Calculated properties

According to GW (G₀W₀@r2SCAN), Cs4Sn3PbSb4 [P3m1] (-0.8% biaxial strain in the (10-10) plane) has a calculated band gap of 0.43 eV. According to N12, CsRb3TeSe [I212121] has a calculated band gap of 1.76 eV. According to DD-PBE0, NaLiTa2S4 [P-3m1] ((0001) in-plane biaxial strain of -0.5%) has a calculated band gap of 1.02 eV. At the r2SCAN+D4 level, In3N2P [P3m1] (ε_[11-20] = +3%, uniaxial) shows a calculated band gap of 0.00 eV. According to r2SCAN+D4, Mg3ZnSTe3 [R3m] (in the unit cell of Cd3ZnSTe3) has a calculated band gap of 1.87 eV. At the GGA-PBEsol level, LiICl2 [R-3m] (remark: doubtful: it relaxed to a cell whose proportions differ from the given one's by over 8%) shows a calculated band gap of 1.73 eV. At the r²SCAN level, Cs2H2FI3 [Fmm2] shows a calculated band gap of 4.05 eV. At the evGW0@r2SCAN level, Al6PAs5 [P-4m2] (at 4 GPa) shows a calculated band gap of 1.94 eV. At the HSE06+D3(BJ) level, TiZrS4 [Cm] shows a calculated band gap of 1.00 eV. At the optB88-vdW level, Y2ZrN2 [R-3m] shows a calculated band gap of 0.00 eV. At the DFT-LDA level, WMo7 [Cmmm] shows a calculated band gap of 0.00 eV. According to r²SCAN, Nb4Mo [I4/m] ((001) in-plane biaxial strain of +0.5%) has a calculated band gap of 0.00 eV. According to HSE06+D3(BJ), SrBi2O4 [R-3m] (under uniaxial strain of +4.5% in the [11-20] direction, other dimensions fixed) has a calculated band gap of 3.17 eV. According to GGA-PBEsol, Y3ZrCo6Al2 [R3m] has a calculated band gap of 0.00 eV. According to HSE, Al2NP [R3m] (-4.5% biaxial strain in the (0001) plane, other dimensions held) has a calculated band gap of 0.00 eV. According to AM05, AgSO4 [P-1] (-1.5% biaxial strain in the (010) plane) has a calculated band gap of 0.00 eV. According to HSE, LiSbTe2 [R-3m] has a calculated band gap of 1.13 eV. At the r2SCAN0+SOC level, weberite-type La3TaO7 (ε_[010] = -1%, uniaxial) shows a calculated band gap of 6.01 eV. When unstrained La3TaO7 (orthorhombic weberite, Cmcm) is measured, the band gap is 4.6 eV. According to GGA-PBEsol, SnGe8Pb3 [Pmm2] (pressure: 1.5 GPa) has a calculated band gap of 0.00 eV. According to GGA-PBEsol, Al3P2As [C2/m] has a calculated band gap of 0.43 eV. According to HSE, Y4Si3GeO14 [Pm] has a calculated band gap of 6.47 eV. According to HSE, GaAlSSe2 [Cc] has a calculated band gap of 3.23 eV. At the LMBJ level, Li2RaGeSe4 [I-42m] shows a calculated band gap of 2.35 eV. At the PBEsol+DMFT level, MgY2Ni2 [Immm] (pressure: 1.5 GPa) shows a calculated band gap of 0.00 eV. According to HSE, Ga2Ge2O7 [C2/m] has a calculated band gap of 4.47 eV. According to HSE, MgAu5As [P4/mmm] (in the unit cell of MgPt5As) has a calculated band gap of 0.00 eV. At the M11 level, SrO3 [Aea2] (+1.5% shear, axes [100] and [010]) shows a calculated band gap of 10.21 eV. According to rSCAN, GaAl3PAs3 [Cm] (in the unit cell of GaAl3PSb3) has a calculated band gap of 0.80 eV. At the HSE level, NaRbK2OI2 [I4mm] shows a calculated band gap of 2.48 eV. According to HSE, LiSrZrAu [F-43m] has a calculated band gap of 0.00 eV. At the r²SCAN level, CoGa [R-3m] shows a calculated band gap of 0.00 eV. According to MS-B86bl, titanium mononitride [P63/mmc] has a calculated band gap of 0.00 eV. Experiment gives TiN (phase not stated) a band gap of 0 eV (metallic, no gap).